Calculated properties

* Chevrel-phase Mo6YSe8: r2SCAN theoretical density 6.97 g/cc, signed distance to the hull of all other phases (positive above) 13 meV/atom, cohesion energy 4.71 eV/atom, Fermi-level density of states 0.50 per eV per atom
* Mg2P2Se6 in #148: r²SCAN+rVV10 theoretical density 4.06 g/cc, cohesion energy 3.42 eV/atom
* Nb2CaCN2 in #164: PBE theoretical density 6.18 g/cc, signed distance to the hull of all other phases (positive above) -16 meV/atom, cohesion energy 6.70 eV/atom, Fermi-level density of states 0.20 per eV per atom
* BePt2Ba2I2 in #139: r2SCAN theoretical density 7.14 g/cc, signed distance to the hull of all other phases (positive above) 122 meV/atom, cohesion energy 4.36 eV/atom, Fermi-level density of states 0.10 per eV per atom
* BaAgN in #139: r²SCAN+rVV10 theoretical density 6.31 g/cc, signed distance to the hull of all other phases (positive above) 167 meV/atom, cohesion energy 3.73 eV/atom, Fermi-level density of states 0.08 per eV per atom
* InTi2B2 in #187: PBE theoretical density 5.91 g/cc, signed distance to the hull of all other phases (positive above) -35 meV/atom, cohesion energy 5.81 eV/atom, Fermi-level density of states 0.29 per eV per atom
* Y2Rh3Ge in R-3m: r²SCAN+rVV10 theoretical density 8.86 g/cc, signed distance to the hull of all other phases (positive above) -17 meV/atom, cohesion energy 5.97 eV/atom, Fermi-level density of states 0.53 per eV per atom
* NiZrSi in #62: r2SCAN theoretical density 6.64 g/cc, signed distance to the hull of all other phases (positive above) -36 meV/atom, cohesion energy 5.94 eV/atom, Fermi-level density of states 0.16 per eV per atom
* ZnCd2Ca2O5 in #166: r2SCAN theoretical density 5.96 g/cc, signed distance to the hull of all other phases (positive above) 56 meV/atom, cohesion energy 4.27 eV/atom
* Ir2YLu in #225: r2SCAN theoretical density 13.98 g/cc, signed distance to the hull of all other phases (positive above) 11 meV/atom, cohesion energy 6.60 eV/atom, Fermi-level density of states 0.34 per eV per atom
* WCs2O4 in #62: r2SCAN theoretical density 5.19 g/cc, signed distance to the hull of all other phases (positive above) -139 meV/atom, cohesion energy 5.33 eV/atom
* Rh4NdB4 in #137: r2SCAN theoretical density 9.29 g/cc, signed distance to the hull of all other phases (positive above) 49 meV/atom, Fermi-level density of states 0.52 per eV per atom